When a (10-11)-oriented surface of Ag5Cu4 in #164 (9.5 Å thin film) is calculated with DFT-r2SCAN, the average DOS within approximately ±0.2 eV of the Fermi level is 0.275 states/eV per atom.
When a neutral Sb vacancy (V(Sb)) in O6SbScZn2 in #146 (40-atom simulation cell) is calculated with GW (G₀W₀@HSE06), the computed largest spacing between adjacent energy levels near the Fermi level is 2.126 eV.